Computed values

Y2GeO5 (Pnma) by r²SCAN shifted to the HSE06 gap -> refractive index at 589 nm (along a) 1.89, refractive index at 589 nm (along b) 1.90, refractive index at 589 nm (along c) 1.90 [measured: Y2GeO5 (phase not stated): refractive index = 1.848]
PdPtSe4 (C2/m) by r²SCAN+rVV10 -> shear modulus 31.3 GPa, Young's modulus 79.4 GPa, Poisson ratio 0.27, density 8.40 g/cm³, hydrostatic bulk modulus 42.5 GPa, universal anisotropy index 3.4